DFT results

Within mBJ, hafnium germanate (HfGeO$_4$) in No. 7 (remark: doubtful) is found to have a direction-averaged hole mass m$_h$ (harmonic mean) of 4.000 m₀.
Within GGA-PBEsol, Na8Tl2Cl7FBr2 in Pm is found to have a direction-averaged hole mass m$_h$ (harmonic mean) of 1.232 m₀ and a mixing energy relative to Na$_4$TlCl$_4$Br and Na$_4$TlF$_4$Br in the R-3m structure of 8.928 meV/atom.
ordered ZnGe$_{0.5}$Si$_{0.5}$N$_2$ in No. 7 was studied in GGA-PBE, where its direction-averaged hole mass m$_h$ (harmonic mean) equals 0.693 m₀.
Li$_3$Al$_2$GaO$_6$ in No. 12 was studied in vdW-DF-cx, where its direction-averaged hole mass m$_h$ (harmonic mean) equals 1.408 m₀ and its mixing energy relative to LiAlO$_2$ and LiGaO$_2$ in the R-3m structure equals 7.065 meV/atom.
Within AM05, ordered Hf$_{0.25}$Zr$_{0.75}$O$_2$ in No. 1 is found to have a direction-averaged hole mass m$_h$ (harmonic mean) of 1.808 m₀.
Within GGA-PBEsol, ordered LiGaTe$_{0.5}$Se$_{1.5}$ in No. 42 (remark: doubtful) is found to have a direction-averaged hole mass m$_h$ (harmonic mean) of 0.857 m₀.
Within rev-vdW-DF2, a 2D sheet of ordered W$_{0.5}$Mo$_{0.5}$STe in No. 8 (3 monolayers) is found to have a direction-averaged hole mass m$_h$ (harmonic mean) of 3.607 m₀.
Within PBE+D3(BJ), In$_4$Ga$_2$TeSe$_5$ in No. 8 (remark: doubtful: the gap is so narrow that the bands may be inverted) is found to have a direction-averaged hole mass m$_h$ (harmonic mean) of 0.093 m₀.